Calculated properties

[r²SCAN+U] NiMnV4O12 (nickel manganese vanadium oxide) (C2): B0 = 62 GPa
[r2SCAN meta-GGA] intermetallic TaCo4Be3 (P4/mmm): B0 = 222 GPa
[r²SCAN, harmonic] Ca3BN3 (P4/mmm): lowest Γ-point optical phonon frequency (r2SCAN, negative if imaginary) = 109 cm^-1, highest optical phonon frequency at the Gamma point calculated with r2SCAN without LO/TO splitting = 1724 cm^-1, ω_min at cell-doubling q-points (r2SCAN, negative if imaginary) = 25 cm^-1, most negative vibrational frequency with the r2SCAN meta-GGA (0 if all frequencies are real) = 0 cm^-1, upper limit of the r2SCAN phonon spectrum = 1775 cm^-1, r²SCAN mean phonon frequency = 400 cm^-1
[HSE06 hybrid DFT] TiGeO4 (Cmmm): calculated electronic band gap = 2.97 eV
[r2SCAN meta-GGA] Ag8Zn3Sc4VF28 (P-1): formation enthalpy = -2.71 eV per atom
[revTPSS] intermetallic LaNi2ZnAl4 (Immm): net spin moment = 0.00 μB per atom
[r²SCAN, quasi-harmonic to first order] TiV2C2 (R-3m): average linear CTE at 300 K (r2SCAN) = 5.4 ppm/K, r²SCAN mean coefficient of linear thermal expansion (CLTE) between 300 and 1000 K = 6.9 ppm/K, r2SCAN Grüneisen parameter γ at 300 K = 1.34, constant-volume thermal pressure coefficient at 300 K from the r2SCAN functional = 3.72 MPa/K
[the study of doping limits (r²SCAN+rVV10, against HSE06's band edges)] MgHg3Se4 (magnesium mercury selenide) (P-43m): depth of the n-type pinning level below the bottom of the conduction band = -0.57 eV, p-type doping limit above the VBM = 0.07 eV
[r²SCAN+U] Ca8La8Fe8Sn7GeO48 (P1): net spin moment = 0.00 μB per atom
[r2SCAN meta-GGA] hR24-WB3 (R-3m), dilute Sb solute: solution energy of Sb on the W site = 6.17 eV, solution energy of Sb on the W site at saturation = 6.17 eV, volume change per Sb atom substituting for W = 6.6 Å3
[r2SCAN meta-GGA] TaTe5 (tantalum telluride) (Cmcm): mass density = 6.74 g/cc, energy above the convex hull of competing phases = 53 meV atom⁻¹, E_coh = 3.39 eV per atom, density of states at the Fermi energy = 0.35 per eV per atom
[r²SCAN+rVV10] Y2SiTe (R-3m): average volume per atom = 27.3 Å³/atom
[HSEsol] RbK15Bi8Cl40 (rubidium potassium bismuth chloride) (P1): calculated electronic band gap = 4.38 eV
[r²SCAN+rVV10] CaInSb (calcium indium antimonide) (Cmcm): net spin moment = 0.00 μB per atom
[r2SCAN meta-GGA] HfFeAl (Amm2), (100) surface: meta-GGA (r2SCAN) adsorption energy for *F = -2.071 eV
[r2SCAN meta-GGA] intermetallic La5In2(51-1) slab (C2/c): electron work function = 3.11 eV